1. gaseous AuMe(CO), name: carbonyl(methyl)gold: PBE0-D3(BJ)//ωB97X-D3(BJ) (remark: not checked against measurements) ionisation energy (vertical) 9.50 eV, IE_ad 9.25 eV, electron affinity (adiabatic) 0.23 eV, anion VDE 0.96 eV
2. B3 aluminum phosphide, Sb substitutional on Al (Sb_Al), charge +2: DFT (PBEsol) interatomic separation r(Sb-P) for the 4 P atoms closest to Sb 2.51 Å, Sb–P bond-stretching stiffness for each of the 4 P atoms closest to Sb 7.0 eV/Å²
3. a free-standing (010) film of 4 cation layers cut from non-polar orthorhombic (Pbcn) Hf0.5Zr0.5O2, indexed on a 4.9 × 5.7 × 5.2 Å cell, Hf and Zr in alternate planes, bare: one-shot HSE06 on r2SCAN+rVV10 orbitals and geometries (remark: this method missed its lab check; the k-mesh can miss a band edge) bulk-referenced ionization potential on the side with the higher vacuum level 8.74 eV, bulk-based ionization potential (IP) of the surface with lower E_vac 8.57 eV
4. amorphous In-Ga-Zn oxide (In:Ga:Zn = 2:2:1), Zn atom (bonded to 4 O; 2.50 Å from the defect) at interstitial H (charge +1; as a hydroxyl; nearest metals Ga at 2.3 Å, Zn at 2.5 Å, Zn at 2.9 Å, In at 3.0 Å and In at 3.1 Å): r2SCAN meta-GGA (remark: not checked against measurements; a learned potential made the glass; without the cell's charged background, about 0.2 eV higher per unit of positive charge; with the core hole its sign may differ) Zn 1s binding energy shift without final-state effects, relative to the Zn average in the defect-free film 0.14 eV, initial-state chemical shift of the Zn 1s XPS binding energy from the same atom's defect-free value 0.16 eV